Computed values

We ran HSE06 on r2SCAN geometries on an O atom (neighbours Zn at 1.94 Å (which has 4 O), Ga at 1.96 Å (5 O), Zn at 2.03 Å (4 O), Zn at 2.06 Å (5 O); 3.04 Å from the defect) at an O vacancy holding one H (charge +1; as H on metal; the missing O was bonded to 1 In and 2 Zn; nearest metals Zn at 1.8 Å, In at 2.0 Å, Zn at 2.6 Å, Zn at 3.4 Å and Zn at 3.4 Å) in non-crystalline In–Ga–Zn oxide with [In]:[Ga]:[Zn] = 2:1:3 (remark: such values missed their lab check; a learned potential made the glass) and found that its ¹⁷O C_Q is -2.79 MHz and its quadrupolar asymmetry is 0.51. When an O atom (neighbours In at 2.08 Å (which has 6 O), In at 2.10 Å (5 O), In at 2.23 Å (3 O); 2.43 Å from the defect) at an O vacancy with one H 3.1 Å away (charge -1; as H on metal; the missing O was bonded to 3 In; the metals nearest to the vacant site are In at 1.5 Å, In at 2.1 Å, In at 2.4 Å, Zn at 2.4 Å and In at 3.6 Å) in a-InZnO (In:Zn = 2:1) is calculated with HSE06 on r2SCAN geometries (remark: such values missed their lab check; a learned potential made the glass; it may ionize in a larger cell; metals trap two of the electrons, and in HSE06 such forms are almost never as stable as charge +1; includes a lasting rearrangement of the glass), the ¹⁷O C_Q is 5.57 MHz and the quadrupolar asymmetry is 0.28.